Calculated properties

interstitial N atom beneath the TaSi2(10-12) surface with Si termination, the most weakly bound atom of an adsorbed layer of 9.8 N atoms/nm² (10 per cell), with the others left on the surface, most stable site up to 2.15 Å deep; rev-vdW-DF2 (remark: this method missed its lab check on pure metals; the layer reconstructs the surface, and other reconstructions may be lower; metastable, as a structure with a displaced host atom lies lower); E − E(N on surface): -0.14 eV